First-principles data

[HSE06] YGeTaO6 (P-31m, no. 162): energy difference ΔE with respect to the P-31c ordered configuration = 17.55 meV atom⁻¹